## Cl8Hg2PdRb2 (C2/m, #12)
r2SCAN+rVV10 results
remark: without LO-TO splitting
highest optical phonon frequency at Γ: 339 1/cm